Simulation summary

MnGaGe (P4/nmm, #129) | PBE | DOS near EF (about ±0.4 eV): 0.518 states/eV per atom | spin polarisation in the vicinity of the Fermi level: -22.00 % | largest local magnetic moment (spin contribution): 1.913 Bohr magnetons [experiment: ordered moment = 1.66 μB (Cu2Sb type, for Mn, M(I) site)]
Na2SeO4 (sodium selenate) (Fddd, #70), (010) surface plane, film thickness 10.4 Å | r2SCAN | specific surface energy: 0.43 J/m^2
MoPBr, atomically thin sheet | PBE (remark: doubtful) | ionization potential: 3.48 eV
WSiC2 (P3m1, #156) | WC | DOS near EF (about ±0.4 eV): 0.295 states/eV per atom